Computed values

intermetallic La₂Au (Pnma, orthorhombic)
functional: DFT-r2SCAN
magnetization M: 0.00 μ_B/atom

WMn2B (Cmcm)
functional: r2SCAN+rVV10
magnetization M: 0.00 μ_B/atom